First-principles data

r2SCAN ΔSCF on r2SCAN+rVV10 geometries predicts that a surface Co atom (bonded to 7 Si, and to Br of the adsorbate; 0.5 Å below the adsorbate-free surface's top heavy atom) beside reacted HBr (split into Br (on Co and Si) and H (on Co)) on bare CoSi2(111), ending in a Si-Co-Si trilayer (coverage 0.91 per nm²) (remark: its lab check passed, but had no case like this; other products may be lower) has a core-level Co 2p3/2 binding-energy shift (relative to the substrate's own line) of -0.33 eV, an initial-state part of the Co 2p3/2 shift (relative to the substrate's own line) of -0.15 eV and a final-state (screening) part of the Co 2p3/2 shift (relative to the substrate's own line) of -0.18 eV. RPBE ΔSCF on r2SCAN+rVV10 geometries gives a surface Co atom (bonded to 9 Co, and to Mo of the adsorbate; 0.2 Å below the adsorbate-free surface's top heavy atom) beside the adsorbed product of the step MoCl4* → MoCl3* + Cl* (earlier: MoCl5 dissociates at its bond to Cl) on bare Co(0001) surface (θ = 1.19 nm⁻²) (remark: its lab check passed, but had no case like this; the product may have lower forms; about the mean of a spin-split line) a core-level Co 2p3/2 binding-energy shift (relative to the substrate's own line) of 0.29 eV.